Calculated properties

ordered HfS0.6SeTe0.4 (P3m1, No. 156), neutral sulfur-on-selenium antisite defect (SSe) (site 5 of 5), calculated in a cell of 45 atoms by HSE06+D3(BJ) => DOS near E_F (about ±0.4 eV) 0.149 states/eV per atom
Zn3Ga3Al (R-3) by DFT-HSE06 => DOS near E_F (about ±0.4 eV) 0.241 states/eV per atom
Mg-Au-Ag compound Mg4Au2Ag3 (P-3m1, No. 164), neutral gold-site vacancy (VAu), calculated in a cell of 36 atoms by rMS-RPBEl => DOS near E_F (about ±0.4 eV) 0.283 states/eV per atom
La5Ru2Au (Fmmm) by WC => DOS near E_F (about ±0.4 eV) 0.924 states/eV per atom
Ba-Ga-Sn compound Ba2Ga3Sn (Pmm2, No. 25), zinc dopant on a tin site (ZnSn), 1 of 4 replaced by HSEsol => DOS near E_F (about ±0.4 eV) 0.421 states/eV per atom
Mg3Y3PdCuAl (P3, No. 143), neutral aluminum-on-yttrium antisite defect (AlY), calculated in a cell of 27 atoms by HSE12 => DOS near E_F (about ±0.4 eV) 0.492 states/eV per atom
manganese carbide Mn23C6 (Fm-3m, No. 225), silicon dopant on a carbon site (SiC), 1 of 6 replaced by DFT-r2SCAN => DOS near E_F (about ±0.4 eV) 0.735 states/eV per atom, spin polarisation of the electronic states near the Fermi level 3.51 %, total spin magnetic moment of the cell 58.91 μB, maximum site-projected spin moment 3.740 μB
La-Ag-Al compound LaAg2Al2 (I4/mmm, No. 139), lead dopant on a silver site (PbAg), 1 of 10 replaced by DFT-HSE06 => DOS near E_F (about ±0.4 eV) 0.419 states/eV per atom
Fe-Pd-Bi compound Fe2Pd9Bi (P4/mmm, No. 123), silver dopant on a palladium site (AgPd) (site 4 of 4), 1 of 18 replaced by DFT-r2SCAN => DOS near E_F (about ±0.4 eV) 0.632 states/eV per atom, spin polarisation of the electronic states near the Fermi level -44.18 %, total spin magnetic moment of the cell 18.1 μB, maximum site-projected spin moment 3.648 μB
PtAs (P-3m1) by DFT-PBEsol => DOS near E_F (about ±0.4 eV) 0.395 states/eV per atom
Pd14CuBi (Amm2) by r2SCAN+SOC => DOS near E_F (about ±0.4 eV) 1.276 states/eV per atom
LiNi2P2 (I4/mmm) by DFT (LDA) => DOS near E_F (about ±0.4 eV) 0.507 states/eV per atom
Nb-Pd-Ag compound NbPd9Ag2 (P4/mmm, No. 123) by TM => DOS near E_F (about ±0.4 eV) 0.831 states/eV per atom
La-Pt-Ga compound LaPt6Ga4 (P-6m2, No. 187), silicon dopant on a gallium site (SiGa) (9-fold site), 1 of 12 replaced by MS-PBEl => DOS near E_F (about ±0.4 eV) 0.410 states/eV per atom
A15 Mo3Al, tin dopant on an aluminum site (SnAl), 1 of 8 replaced by DFT-r2SCAN => DOS near E_F (about ±0.4 eV) 0.448 states/eV per atom
ordered Sn3Te0.5Se1.5S2 (P1, No. 1) by DFT-r2SCAN => DOS near E_F (about ±0.4 eV) 0.337 states/eV per atom
Y-Ag-Sn compound Y2AgSn (P4/mmm, No. 123), gold dopant on a silver site (AuAg), 1 of 8 replaced by AM05 => DOS near E_F (about ±0.4 eV) 0.808 states/eV per atom
manganese iron cobalt germanide Mn6Fe3Co2Ge (Cmmm, No. 65) by optPBE-vdW => DOS near E_F (about ±0.4 eV) 1.033 states/eV per atom, spin polarisation of the electronic states near the Fermi level 51.18 %, maximum site-projected spin moment 2.392 μB
ordered Ta0.5Nb0.5WSe4 (P3m1, No. 156), molybdenum dopant on a tungsten site (MoW) (site 2 of 2), 1 of 8 replaced by GFN1-xTB (tight binding) => DOS near E_F (about ±0.4 eV) 0.536 states/eV per atom
hcp ruthenium, iridium on a lattice site (IrRu), 1 of 36 replaced by DFT-PBEsol => DOS near E_F (about ±0.4 eV) 0.769 states/eV per atom
Mg-Ni-In compound MgNi2In (P4/mmm, No. 123) by DFT-PBEsol => DOS near E_F (about ±0.4 eV) 0.554 states/eV per atom
Mn-Fe-Ni compound MnFe2Ni3 (P4/mmm, No. 123), copper dopant on a nickel site (CuNi) (site 3 of 4), Cu doping level: 16.7% by DFT-HSE06 => DOS near E_F (about ±0.4 eV) 0.390 states/eV per atom, spin polarisation of the electronic states near the Fermi level -48.09 %, total spin magnetic moment of the cell 22.8 μB, maximum site-projected spin moment 3.799 μB
ordered In0.8Ga0.2As0.2Sb0.8 (R3m, No. 160) by r2SCAN+SOC => DOS near E_F (about ±0.4 eV) 0.036 states/eV per atom
ordered AlAs0.5Sb0.5 (Cm, No. 8), bismuth dopant on an antimony site (BiSb) (site 1 of 3), 1 of 8 replaced by TM => DOS near E_F (about ±0.4 eV) 0.322 states/eV per atom